First-principles data

When a neutral yttrium vacancy defect in orthorhombic Cu1 Ni1 Y1 in Pmma, no. 51 (24-atom supercell) is calculated with HSE06, the density of states within about 0.4 eV of the Fermi energy is 0.417 states/eV per atom. When a neutral lanthanum vacancy defect (14-fold site) in tetragonal La5 Sn1 Zn2 in I4/mcm, no. 140 (32-atom supercell) is calculated with r²SCAN, the mean outward displacement of first-shell atoms from the defect site is -0.021 Å and the maximum host-atom displacement Δr_max is 0.387 Å. When ZrSn2PtSe8 in C2 is calculated with LDA, the calculated band gap is 0.43 eV. When substitutional phosphorus on the oxygen site (site 2 of 4) in monoclinic La1 O4 V1 in P2_1/c, no. 14 (site fraction 1/16) is calculated with r²SCAN, the net spin magnetization integrated over the cell is 1 Bohr magnetons and the largest local spin magnetic moment μ_spin is 0.398 Bohr magnetons. When substitutional zirconium on the titanium site in β-Al2TiO5 in Cmcm, no. 63 (site fraction 1/6) is calculated with WC (remark: doubtful: it includes the strain energy of another functional's geometry), the substitution energy E_sub is -0.33 eV. We ran GGA-PBEsol on a neutral platinum vacancy defect (site 3 of 5) in tetragonal Mn1 Pd1 Pt14 in P4/mmm, no. 123 (32-atom simulation cell, with respect to the elemental phases) and found that its formation energy is 1.35 eV. We ran LDA on the tetragonal Ge1 Mg1 N2(110) surface in I-42d, no. 122 (8.3 Å thick) and found that its ionization potential is 5.47 eV. When the hexagonal Ag3 Ga3 In1(0001) surface in P6_3/mmc, no. 194 (11.9 Å thick) is calculated with GGA-PBEsol, the workfunction is 4.44 eV.